Simulation summary

Task: estimate the r2SCAN+rVV10 result for Rb2PdSe3S3 (space group Pm).
Answer: density 4.13 g/cc, energy relative to the most stable decomposition products 40 meV per atom and atomization energy per atom 3.23 eV/atom

Q: What does r2SCAN linear response give for iron(III) oxyfluoride (FeOF) (space group Pmn2_1) (transition: Néel)?
A: The Curie-Weiss temperature from linear response is -1468 K.

Task: estimate the DFT (r2SCAN) result for CsLaSn (space group Pnma).
Answer: ΔH_f -0.48 eV/atom

Task: estimate the the RPA on formation and cohesion (on PBEsol's orbitals) result for SrAuP (space group P63/mmc).
Answer: atomisation energy per atom within the random phase approximation (RPA) 3.66 eV/atom and formation energy from exact exchange plus RPA correlation (EXX+RPA) -0.96 eV/atom

Q: What does DFT-PBE give for NdMg7 (space group Pmmn) (remark: 4f moments left out)?
A: The magnetic moment is 0.00 μ_B/atom.

Q: What does DFT (r2SCAN) give for EuYBrF4 (space group P4/nmm)?
A: The density is 5.06 g/cc, the energy relative to the most stable decomposition products is 54 meV per atom and the atomization energy per atom is 5.51 eV/atom.

Q: What does r2SCAN+rVV10 give for BaFe2S3 (space group Amm2)?
A: The density is 4.36 g/cc and the atomization energy per atom is 4.79 eV/atom.

Q: What does DFT (r2SCAN) give for Sr2GeP4 (space group P-4c2)?
A: The atomic volume is 26.0 A^3/atom.

Q: What does r2SCANh give for NaLiMgS2 (space group P3m1)?
A: The calculated minimum direct band gap is 4.16 eV, the density is 2.03 g/cc and the energy relative to the most stable decomposition products is -13 meV per atom.

Q: What does DFT (r2SCAN) give for Cs6Cu4O9 (space group Cm)?
A: The ΔH_f is -1.09 eV/atom.

Task: estimate the a test of r2SCAN's magnetic order (no splitting calculated) result for CaCrO3 (space group Pnma).
Answer: average altermagnetic spin splitting (HSE06) 0.000 eV

Q: What does r2SCAN+U give for LiFe4AlO8 (space group C2/m)?
A: The density is 4.55 g/cc.